compound	symmetry	case	functional	remark	E_surf [J m⁻²]
rutile SnO2	P42/mnm, No. 136	(100) slab, t_film = 7.2 Å	PBEsol	doubtful: it includes the strain energy of another functional's geometry	1.3
NiSi2	P-3m1, No. 164	(11-20) slab, t_film = 7.1 Å	MACE-MPA-0 (machine-learned potential)	-	1.2
NaI	Fm-3m, No. 225	(110) slab, t_film = 9.0 Å	PET-OMat-S+D3(BJ) (machine-learned potential)	-	0.3
MgGeN2	P3m1, No. 156	(11-20) slab, t_film = 9.6 Å	PET-MAD-S 1.6 (machine-learned potential)	-	1.2
Ga4AlN5	I-4, No. 82	(100) slab, t_film = 10.6 Å	PET-MAD-S 1.6 (machine-learned potential)	-	3.7
CrB-type VB	-	(001) slab, t_film = 7.4 Å	PBE	-	3.9
MnNiSeTe	P3m1, No. 156	(11-20) slab, t_film = 3.9 Å	PET-OMat-S (machine-learned potential)	-	0.1
InGaS3	R3c, No. 161	(11-20) slab, t_film = 9.7 Å	PET-OMat-S (machine-learned potential)	-	0.2
Rh2O3	R-3c	(0001) surface, 4.6 Å film	LDA	doubtful: it includes the strain energy of another functional's geometry	1.7
MnCoSi	Pnma	(100) surface, 11.2 Å film	MACE-MPA-0 (machine-learned potential)	-	2.3
InAl2P3	P3m1, No. 156	(11-20) slab, t_film = 4.0 Å	PET-OMat-S+D3(BJ) (machine-learned potential)	-	0.8
CoCu	P-6m2, No. 187	(11-20) slab, t_film = 7.4 Å	PET-OMat-S (machine-learned potential)	-	2.0